Computed values

GFN1-xTB (tight binding) run on GeSi7 in P-43m, -2.4% biaxial strain in the (001) plane finished: lowest optical phonon at the zone centre (negative if imaginary) = 90.46 cm⁻¹
PBEsol run on TiMo4 in R-3m, at 6 GPa finished: lattice constant a = 2.943 Å, lattice constant c = 30.70 Å, density = 9.342 g/cm³, mean distance to the nearest neighbour = 2.637 Å, shortest distance from Mo to its first shell of neighbours = 2.626 Å, longest distance from Mo to its first shell of neighbours = 2.943 Å
HSE06@PBE run on CdRh2O4 in I41/amd, on the lattice of MgRh2O4 finished: theoretical smallest direct gap = 2.652 eV
PBEsol run on Ta2TiVC4 in C2/m, -2% uniaxial strain along [010] finished: volume = 10.1 Å³/atom
PBE run on CoAl3 in Pm-3m finished: volume = 13.6 Å³/atom
PBEsol run on V2F in Fmmm finished: energy of formation = -0.92 eV/atom
PBE run on TiO2 in P6222, -2% biaxial strain in the (10-10) plane finished: lattice constant c = 6.198 Å, density = 2.226 g/cm³, mean distance to the nearest neighbour = 1.814 Å, shortest distance from O to its first shell of neighbours = 1.810 Å, longest distance from O to its first shell of neighbours = 1.820 Å, strain normal to the (10-10) plane = 2.549 %; vs experimental value: unstrained TiO2 (rutile, P42/mnm): density 4.17 g/cm³ (given as specific gravity)
PBE run on In2GaAlO6 in Cm (remark: doubtful) finished: hole mass (harmonic mean over directions) = 4.074 m_e